First-principles data

Formula & Case & Method & Remark & Result \\
\hline
aqueous cleavage of the Si-H bond of Si-H at a corner of a ten-atom cage cut from silicon and capped with H, as on a (111) face (a cluster model of silicon) by water (helped by NH3) & 3 additional explicit waters, etchant concentration 1 mol/L, associative mechanism, alternative to the lowest-energy path located & ωB97M-V/C-PCM//B3LYP-D4 & this method missed its lab check & Gibbs energy barrier at 25 °C (largest rise from the reactants or any minimum reached first) 126.6 kJ/mol \\
the aqueous cleavage of the Ge-N bond of GeF3-NHGe(OH)3 (a cluster model of the oxidised surface of a nitride of Ge) by H2O2 (keeping its O-O bond) & 3 further explicit waters, etchant at 1 mol/L, an alternative to the lowest path found, associative path & ωB97M-V/SMD//B3LYP-D4 & this method missed its lab check; rough, as a constrained structure stands in for a saddle & Gibbs energy barrier at 25 °C (largest rise from the reactants or any minimum reached first) 52.9 kJ/mol \\
the aqueous cleavage of the Si-N bond of Si(NH2)3-NH2 (a cluster model of silicon nitride) by F⁻ & 2 further explicit waters, etchant at 1 mol/L, associative path & LC-ωPBE-D3(BJ)/SMD//B3LYP-D4 & this method missed its lab check; ωB97M-V's Si-N barriers are far below those from measured etch rates & Gibbs energy barrier at 25 °C (largest rise from the reactants or any minimum reached first) 74.3 kJ/mol; log10 of the Eyring rate per bond in s⁻¹ (25 °C, 1 mol/L of etchant) -0.2 \\
B–N bond rupture of B(NH2)(OH)–NHB(NH2)2, a boron nitride cluster model, by water-solvated H3PO4 & 3 additional explicit waters, etchant concentration 1 mol/L, associative mechanism, alternative to the lowest-energy path located & ωB97M-V/C-PCM//B3LYP-D4 & this method missed its lab check & Gibbs energy barrier at 25 °C (largest rise from the reactants or any minimum reached first) 49.7 kJ/mol \\
aqueous oxidation of the Ge-Ge bond of Ge(OGeH3)3-GeH3 (a cluster model of germanium under its native oxide) by HO2⁻ & stepwise oxidation mechanism, 3 additional explicit waters, etchant concentration 1 mol/L & LC-ωPBE-D3(BJ)/SMD//B3LYP-D4 & this method missed its lab check; ωB97M-V's barriers for Ge and SiGe are far above those from measured etch rates & Gibbs energy barrier at 25 °C (largest rise from the reactants or any minimum reached first) 106.5 kJ/mol; log10 of the Eyring rate per bond in s⁻¹ (25 °C, 1 mol/L of etchant) -5.9 \\
scission by HF(aq) with H3PO4(aq) of the Si–N bond in the Si(OH)F2-NHSiH3 cluster model of SiN_x & microsolvated by 3 additional H2O, c(preassociated etchant) = 1 mol/L, associative path & ωB97M-V/SMD//B3LYP-D4 & this method missed its lab check; ωB97M-V's Si-N barriers are far below those from measured etch rates & Gibbs energy barrier at 25 °C (largest rise from the reactants or any minimum reached first) 39.8 kJ/mol; log10 of the Eyring rate per bond in s⁻¹ (25 °C, 1 mol/L of preassociated etchant) 5.8 \\
aqueous-phase scission of the silicon–oxygen bond in Si(OH)3-OSiH3 (a molecular model for SiO2) by H3PO4 & 2 extra explicit H2O, [etchant] = 1 M, associative pathway & PBE0-D3(BJ)/SMD//B3LYP-D4 & this method missed its lab check & Gibbs energy barrier at 25 °C (largest rise from the reactants or any minimum reached first) 62.4 kJ/mol; log10 of the Eyring rate per bond in s⁻¹ (25 °C, 1 mol/L of etchant) 1.9 \\
the aqueous cleavage of the Si-N bond of Si(OH)3-N(CH3)SiH3 (a cluster model of SiCN) by HF & 3 further explicit waters, etchant at 1 mol/L, associative path & r2SCAN-D4/SMD//B3LYP-D4 & this method missed its lab check; ωB97M-V's Si-N barriers are far below those from measured etch rates & Gibbs energy barrier at 25 °C (largest rise from the reactants or any minimum reached first) 31.3 kJ/mol; log10 of the Eyring rate per bond in s⁻¹ (25 °C, 1 mol/L of etchant) 7.3 \\
Ge–O bond-breaking reaction Ge(OH)3-OSiH3 + F⁻ in water (SiGe oxide cluster model) & 2 extra explicit H2O, [etchant] = 1 M, associative pathway & r2SCAN-D4/SMD//B3LYP-D4 & this method missed its lab check & Gibbs energy barrier at 25 °C (largest rise from the reactants or any minimum reached first) 47.4 kJ/mol; log10 of the Eyring rate per bond in s⁻¹ (25 °C, 1 mol/L of etchant) 4.5 \\
aqueous cleavage of the Si-O bond of Si(OH)2-O in the ring Si(OH)2O(SiH2O)3 (a cluster model of SiO2) by F⁻ with NH4⁺ & microsolvated by 3 additional H2O, c(preassociated etchant) = 1 mol/L, associative path & PBE0-D3(BJ)/SMD//B3LYP-D4 & this method missed its lab check & Gibbs energy barrier at 25 °C (largest rise from the reactants or any minimum reached first) 60.7 kJ/mol; log10 of the Eyring rate per bond in s⁻¹ (25 °C, 1 mol/L of preassociated etchant) 2.2 \\
the aqueous cleavage of the Si-Br bond of Si(SiH3)3-Br (a cluster model of silicon after a halogen's etch) by OH⁻ & 1 further explicit water, etchant at 1 mol/L, direct path with no adduct & r2SCAN-D4/SMD//B3LYP-D4 & this method missed its lab check; rough, as its top isn't a saddle; with so few waters the barrier may be far off & Gibbs energy barrier at 25 °C (largest rise from the reactants or any minimum reached first) 29.2 kJ/mol; log10 of the Eyring rate per bond in s⁻¹ (25 °C, 1 mol/L of etchant) 7.7 \\
the aqueous cleavage of the Si-Si bond of SiH(SiH3)F-SiH3 (a cluster model of silicon) by water (helped by NH3) & 3 further explicit waters, etchant at 1 mol/L, an alternative to the lowest path found, associative path & PBE0-D3(BJ)/SMD//B3LYP-D4 & this method missed its lab check & Gibbs energy barrier at 25 °C (largest rise from the reactants or any minimum reached first) 48.5 kJ/mol \\
Ge–Ge bond scission in the Ge model cluster Ge(OH)2F–GeH3 by F⁻(aq) & 3 extra explicit H2O, [etchant] = 1 M, associative pathway & ωB97M-V/SMD//B3LYP-D4 & this method missed its lab check; B3LYP-D4 and ωB97M-V disagree, so the saddle may be misplaced; a lower path may exist; ωB97M-V's barriers for Ge and SiGe are far above those from measured etch rates & Gibbs energy barrier at 25 °C (largest rise from the reactants or any minimum reached first) 140.2 kJ/mol; log10 of the Eyring rate per bond in s⁻¹ (25 °C, 1 mol/L of etchant) -11.8; log10 of the second-order Eyring rate constant per bond in L mol⁻¹ s⁻¹ (25 °C, dilute limit) -11.8 \\
reaction of H2O2 with YF2(H2O)–OY(OH)2(H2O) (model compound for Y2O3) in water that cleaves the Y–O linkage but not the reagent's O–O bond & 3 additional explicit waters, etchant concentration 1 mol L⁻¹, via initial coordination of the entering ligand to the metal, not the lowest route located & ωB97M-V/SMD//B3LYP-D4 & this method missed its lab check; the metal has fewer neighbors than in many solids, so may react far more easily than its film; the metal may hold too few waters; ωB97M-V's barriers on metals are below measured ones; forms with a further bridge, which can be much lower, were left out & Gibbs energy barrier at 25 °C (largest rise from the reactants or any minimum reached first) 49.3 kJ/mol \\
Si-O scission by HO2⁻(aq) (no O-O scission in the anion, SiO2 modeled as the cluster SiF3-OSi(OH)3) & 3 extra explicit H2O, [etchant] = 1 M, associative pathway & LC-ωPBE-D3(BJ)/SMD//B3LYP-D4 & this method missed its lab check & Gibbs energy barrier at 25 °C (largest rise from the reactants or any minimum reached first) 42.9 kJ/mol; log10 of the Eyring rate per bond in s⁻¹ (25 °C, 1 mol/L of etchant) 5.3 \\
aqueous cleavage of the Ge-O bond of Ge(GeH3)3-OGeH3 (a cluster model of germanium's native oxide) by H2O2 (keeping its O-O bond) & direct reaction in 1 M etchant without forming an adduct, 3 extra explicit solvent waters & ωB97M-V/C-PCM//B3LYP-D4 & this method missed its lab check; rough, as its top isn't a saddle & Gibbs energy barrier at 25 °C (largest rise from the reactants or any minimum reached first) 137.2 kJ/mol; log10 of the Eyring rate per bond in s⁻¹ (25 °C, 1 mol/L of etchant) -11.2 \\
the aqueous cleavage of the Sn-O bond of Sn(OH)2F-OSn(OH)3 (a cluster model of SnO2) by HF2⁻ & 3 further explicit waters, etchant at 1 mol/L, a path on which the metal first binds the new group & LC-ωPBE-D3(BJ)/SMD//B3LYP-D4 & this method missed its lab check; the metal has fewer neighbors than in many solids, so may react far more easily than its film; the metal may hold too few waters; ωB97M-V's barriers on metals are below measured ones; forms with a further bridge, which can be much lower, were left out & Gibbs energy barrier at 25 °C (largest rise from the reactants or any minimum reached first) 86.2 kJ/mol; log10 of the Eyring rate per bond in s⁻¹ (25 °C, 1 mol/L of etchant) -2.3 \\
Si-H oxidation in Si(SiH3)(OH)2-H by ethaneperoxoic acid with HF in water (Si cluster model) & +3 explicit H2O, [preassociated etchant] = 1 M, stepwise oxidation & ωB97M-V/SMD//B3LYP-D4 & this method missed its lab check & Gibbs energy barrier at 25 °C (largest rise from the reactants or any minimum reached first) 102.6 kJ/mol; log10 of the Eyring rate per bond in s⁻¹ (25 °C, 1 mol/L of preassociated etchant) -5.2 \\
aqueous cleavage of the Ti-N bond of Ti(OOH)(OH)2-NHTi(OH)3 (a cluster model of titanium nitride in peroxide) by H3PO4 & with 3 extra explicit water molecules and 1 M etchant, route where the new group first attaches to the metal & r2SCAN-D4/SMD//B3LYP-D4 & this method missed its lab check; the metal has fewer neighbors than in many solids, so may react far more easily than its film; the metal may hold too few waters; ωB97M-V's barriers on metals are below measured ones; forms with a further bridge, which can be much lower, were left out & Gibbs energy barrier at 25 °C (largest rise from the reactants or any minimum reached first) 47.4 kJ/mol; log10 of the Eyring rate per bond in s⁻¹ (25 °C, 1 mol/L of etchant) 4.5 \\
Hf–O bond cleavage in Hf(OH)3-OHf(OH)3 (a cluster model of HfO2) by HF2⁻ in aqueous solution & no added explicit water, 1 mol L⁻¹ etchant, pathway initiated by coordination of the incoming group at the metal & ωB97M-V/SMD//B3LYP-D4 & this method missed its lab check; a lower path may exist; the metal has fewer neighbors than in many solids, so may react far more easily than its film; the metal may hold too few waters; with so few waters the barrier may be far off; ωB97M-V's barriers on metals are below measured ones; forms with a further bridge, which can be much lower, were left out & Gibbs energy barrier at 25 °C (largest rise from the reactants or any minimum reached first) 58.3 kJ/mol; log10 of the Eyring rate per bond in s⁻¹ (25 °C, 1 mol/L of etchant) 2.6 \\
rupture of the silicon–carbon bond of the low-k organosilicate model compound Si(OSiH3)2(OH)-CH3 by H3PO4 in an aqueous medium & direct reaction in 1 M etchant without forming an adduct, 3 extra explicit solvent waters & r2SCAN-D4/SMD//B3LYP-D4 & this method missed its lab check & Gibbs energy barrier at 25 °C (largest rise from the reactants or any minimum reached first) 172.9 kJ/mol; log10 of the Eyring rate per bond in s⁻¹ (25 °C, 1 mol/L of etchant) -17.5 \\
Si-Si bond oxidation of Si(OH)3-Si(OH)3 (silicon cluster model) by H2O2 in aqueous solution & stepwise oxidation mechanism, 3 additional explicit waters, etchant concentration 1 mol/L & LC-ωPBE-D3(BJ)/SMD//B3LYP-D4 & this method missed its lab check & Gibbs energy barrier at 25 °C (largest rise from the reactants or any minimum reached first) 108.6 kJ/mol; log10 of the Eyring rate per bond in s⁻¹ (25 °C, 1 mol/L of etchant) -6.2 \\
wet-etch step in which aqueous OH⁻ and N(CH3)4⁺ together break the Si-O bond of the SiO2 model Si(OH)F2-OSi(OH)3 & microsolvated by 3 additional H2O, c(preassociated etchant) = 1 mol/L, associative path & ωB97M-V/SMD//B3LYP-D4 & this method missed its lab check & Gibbs energy barrier at 25 °C (largest rise from the reactants or any minimum reached first) 73.4 kJ/mol; log10 of the Eyring rate per bond in s⁻¹ (25 °C, 1 mol/L of preassociated etchant) -0.1 \\
SiH(OH)2-SiH3 silicon model cluster with its Si-Si bond oxidized by CH3C(O)OOH + HF in aqueous solution & 3 more H2O in the explicit shell, preassociated etchant at 1 mol/L, alternative to the lowest route, oxidation via several elementary steps & ωB97M-V/SMD//B3LYP-D4 & this method missed its lab check & Gibbs energy barrier at 25 °C (largest rise from the reactants or any minimum reached first) 74.0 kJ/mol \\